Computed values

Task: estimate the HSE06 + spin-orbit coupling result for an In0.625Al0.0625Ga0.3125As/In0.5Al0.5As0.0625P0.9375 heterostructure, pseudomorphic on InP(001).
Answer: valence band discontinuity ΔEv (positive if higher in In0.625Al0.0625Ga0.3125As) 0.505 eV and calculated Eg(In0.625Al0.0625Ga0.3125As) 0.630 eV

Task: estimate the r²SCAN result for Cu alloyed with Ti (T = 550 K).
Answer: ΔG_seg (bulk → GB) -0.428 eV, segregation energy at the most favourable site -0.527 eV and volume misfit of the solute atom 5.16 Å3

Task: estimate the r²SCAN result for the a-ZrO2–Sc3Au interface (remark: a learned potential made the glass; this method failed a lab check: effective work function on HfO₂).
Answer: effective workfunction Φ_eff 3.65 eV

Q: What does r²SCAN+rVV10 with HSE06 band edges give for a film of TiN(100) on ZnGa2O4(100) (remark: this method failed a lab check: a barrier's change between two metals on one substrate)?
A: The n-type barrier height is 0.251 eV and the p-type barrier height is 4.17 eV.

Task: estimate the r²SCAN+rVV10 result for Fm-3m RbF(100) on Pm-3m PbTiO3(100).
Answer: ideal work of separation (W_sep) 1.64 J/m^2, shortest nearest-neighbour distance across the interface 2.09 Å and potential step due to the interface dipole -2.47 eV

Q: What does GGA-PBEsol give for tetragonal Ca4 Pt1 Sn3 (space group P4/mmm, tetragonal)?
A: The net spin moment is 0.00 μB per atom.

Task: estimate the r²SCAN result for tetragonal Al5 La5 Mo1 O18 Sr1 (space group P4mm, tetragonal) (remark: the crystal is unstable).
Answer: −ΔE_rxn with solid Ni 0.56 eV per Ni atom

Task: estimate the r²SCAN+rVV10 result for Fm-3m TaC(100) on F-43m SiC(110) (remark: this method failed a lab check: work of separation).
Answer: ideal work of separation (W_sep) 2.11 J/m^2

Task: estimate the r²SCAN+rVV10 with HSE06 band edges result for ZnTe(110) grown on InGaAs2(100) [zincblende (110)].
Answer: valence band discontinuity ΔEv (positive if higher in ZnTe) -0.265 eV and conduction band discontinuity ΔEc (positive if higher in ZnTe) 1.21 eV

Task: estimate the r²SCAN+rVV10 result for Pt2Si(112) on a CaZrO3(100) substrate.
Answer: shortest nearest-neighbour distance across the interface 1.71 Å and potential step due to the interface dipole 1.75 eV

Q: What does r²SCAN+rVV10 give for Ir(111) on a Ta2C(0001) substrate?
A: The ideal work of separation (W_sep) is 6.66 J/m^2, the shortest nearest-neighbour distance across the interface is 2.50 Å and the contact potential difference V_CPD is 0.594 eV.

Q: What does r²SCAN+rVV10 give for TiSi2(010) (Cmcm) on an InF3(11-20) substrate, coincidence cell 2 (remark: this method failed a lab check: work of separation)?
A: The ideal work of separation (W_sep) is 2.11 J/m^2.

Task: estimate the r²SCAN result for the a-ZrO2–Be3Pt interface (remark: a learned potential made the glass).
Answer: work function of the separated electrode 4.04 eV and rigid work of separation 3.41 J/m^2

Q: What does r²SCAN+rVV10 give for Pt(100) on a Na(100) substrate?
A: The ideal work of separation (W_sep) is 2.33 J/m^2, the shortest nearest-neighbour distance across the interface is 2.75 Å and the contact potential difference V_CPD is 3.17 eV.

Q: What does r²SCAN give for tetragonal Cd3 Ge1 O5 (space group P4/nmm, tetragonal)?
A: The density ρ is 6.63 g/cc, the signed distance to the hull of all other phases (positive above) is 22 meV per atom and the cohesion energy is 3.84 eV per atom.

Q: What does r²SCAN+rVV10 give for I4/mcm Ta2B(001) on F-43m BN(100)?
A: The shortest nearest-neighbour distance across the interface is 2.12 Å and the potential step due to the interface dipole is -1.31 eV.